Within r²SCAN, a (11-20)-oriented surface of hexagonal AlInS<sub>3</sub> (space group P6<sub>1</sub>, no. 169) is found to have an ionization potential of 6.46 eV. A (001)-oriented surface of monoclinic Ag<sub>2</sub>Cd<sub>2</sub>P<sub>3</sub>S<sub>9</sub> (space group C2, no. 5) was studied in r²SCAN, where its ionization potential equals 6.35 eV. The (001) surface of Rb2KNaCa4I12 (space group C2/m) was studied in r2SCAN+rVV10, where its ionization potential equals 4.88 eV. Within r²SCAN, a (001)-oriented surface of tetragonal Al<sub>3</sub>As<sub>2</sub>CuSe<sub>2</sub> (space group P-4m2, no. 115) is found to have an ionization potential of 6.00 eV. A (110)-oriented surface of tetragonal Mn<sub>3</sub>O<sub>16</sub>Sc<sub>8</sub>Zn (space group P-4m2, no. 115) was studied in r²SCAN, where its ionization potential equals 4.12 eV. The (100) surface of K4Pd2GeSi9S24 (space group P4/n) was studied in r²SCAN, where its ionization potential equals 5.08 eV. Experiment gives the (110) surface of InP (F-43m) an ionisation energy of 5.69 eV (zincblende, (110) face, 300 K, photoemission). Within r2SCAN+rVV10, a (110)-oriented surface of zinc-blende indium phosphide (space group F-43m, no. 216) is found to have an ionization potential of 5.41 eV. Within r2SCAN+U, the (10-10) surface of CuBe2AlO4 (space group P-3m1) is found to have an ionization potential of 4.95 eV. A (010)-oriented surface of monoclinic GeN<sub>6</sub>Ti<sub>2</sub>Zn<sub>3</sub> (space group Cm, no. 8) was studied in r²SCAN, where its ionization potential equals 4.36 eV. A (001)-oriented surface of monoclinic BiCl<sub>2</sub>CuF<sub>2</sub> (space group C2/c, no. 15) was studied in r²SCAN, where its ionization potential equals 6.08 eV. A (011)-oriented surface of monoclinic Cr<sub>2</sub>CuH<sub>2</sub>O<sub>8</sub> (space group P2<sub>1</sub>/c, no. 14) was studied in r2SCAN+U+rVV10, where its ionization potential equals 8.50 eV. Within r2SCAN+rVV10, a (01-12)-oriented surface of delafossite copper aluminum oxide (space group R-3m, no. 166) is found to have an ionization potential of 4.79 eV.